Relaxed structures from a DFT study of the reaction SiHCl3* → SiCl3* + H* on Si-terminated MnP-type RhSi(011) (axes b < a < c) precovered with 10.1 F per nm²

They can include metastable forms and reference structures, such as a clean host or a free molecule. Learned potentials proposed many of the starting structures, and made any amorphous part.

A slab (F16Rh48Si48), relaxed in rev-vdW-DF2 with the first 48 atoms held:
112
Lattice="13.2151 0 0 -5.5688 11.9845 0 0 0 25" pbc="T T F"
Si 12.645 1.027 6
Si 5.431 1.414 6
Si 7.949 4.023 6
Si 0.735 4.41 6
Si 3.253 7.019 6
Si 9.255 7.406 6
Si -1.443 10.016 6
Si 4.559 10.403 6
Rh 10.353 0.718 6.726
Rh 1.421 2.201 6.726
Rh 5.657 3.714 6.726
Rh 9.94 5.197 6.726
Rh 0.961 6.71 6.726
Rh 5.244 8.194 6.726
Rh -3.735 9.707 6.726
Rh 0.548 11.19 6.726
Rh 3.475 0.243 6.992
Rh 7.711 1.756 6.992
Rh -1.221 3.239 6.992
Rh 3.015 4.752 6.992
Rh 7.298 6.235 6.992
Rh -1.681 7.748 6.992
Rh 2.602 9.231 6.992
Rh 6.838 10.744 6.992
Si 3.701 2.543 7.718
Si 9.702 2.93 7.718
Si -0.995 5.539 7.718
Si 5.006 5.926 7.718
Si 7.524 8.535 7.718
Si 0.31 8.922 7.718
Si 2.828 11.531 7.718
Si -4.386 11.918 7.718
Si 0.161 2.173 8.795
Si 6.162 2.559 8.795
Si 8.68 5.169 8.795
Si 1.466 5.556 8.795
Si 3.984 8.165 8.795
Si -3.23 8.552 8.795
Si -0.712 11.161 8.795
Si 5.289 11.548 8.795
Rh 6.848 0.35 9.521
Rh 11.084 1.863 9.521
Rh 2.152 3.346 9.521
Rh 6.388 4.859 9.521
Rh -2.544 6.343 9.521
Rh 1.692 7.856 9.521
Rh 5.975 9.339 9.521
Rh -3.004 10.852 9.521
Rh 4.22 1.377 9.725
Rh -0.484 4.373 9.742
Rh 3.723 5.897 9.729
Rh 8.058 7.389 9.716
Rh -0.972 8.904 9.741
Rh 3.358 10.378 9.735
Rh 8.449 2.937 9.768
Rh 7.583 11.931 9.782
Si 5.748 7.075 10.422
Si 9.131 0.707 10.493
Si 1.96 1.107 10.46
Si 4.415 3.7 10.489
Si 10.447 4.1 10.504
Si -0.274 6.698 10.491
Si 8.282 9.697 10.517
Si 1.06 10.071 10.48
Si 5.525 0.477 11.637
Si 11.673 0.729 11.641
Si 0.852 3.451 11.621
Si 9.441 6.359 11.649
Si 6.899 3.715 11.658
Si 2.212 6.745 11.666
Si 4.722 9.482 11.706
Si -2.455 9.73 11.682
Rh 3.255 0.036 12.136
Rh 11.762 3.038 12.12
Rh 7.064 6.121 12.144
Rh 7.642 1.448 12.2
Rh 2.933 4.508 12.244
Rh 2.389 9.047 12.155
Rh 0.688 1.205 12.338
Rh -1.728 7.503 12.272
Rh 6.864 10.438 12.26
Rh 9.085 4.056 12.408
Rh 4.485 7.14 12.353
Rh 8.82 8.493 12.433
Rh -0.159 10.164 12.437
Rh 4.994 2.714 12.468
Rh 0.317 5.707 12.469
Rh 4.189 11.75 12.493
Si 5.152 5.016 13.262
Si 0.476 8.004 13.31
Si 6.48 8.217 13.257
Si 9.492 1.874 13.733
Si 1.384 11.598 13.674
F 11.035 2.388 14.19
F -3.76 11.605 14.162
F 1.236 2.389 14.349
Si 2.544 3.405 14.272
F 9.845 5.25 14.345
Si -2.1 6.32 14.268
Si 8.053 10.722 14.287
F 2.595 10.819 14.468
F 3.695 2.332 14.7
F -0.918 5.277 14.694
F 6.227 8.262 14.847
F 6.097 0.192 14.906
F 5.354 4.984 14.858
F 0.689 7.926 14.904
F 8.639 9.464 15.102
F 8.89 1.82 15.219
F 7.206 11.565 15.344
F 2.323 4.335 15.544
F -2.351 7.22 15.555
